Computed values

| Crystal | Symmetry | Theory | Magnetic moment [μ_B/atom] |
|---|---|---|---|
| ScHS | #109 | DFT (r2SCAN) | 0.00 |
| Ni3P2 | #12 | DFT (r2SCAN) | 0.00 |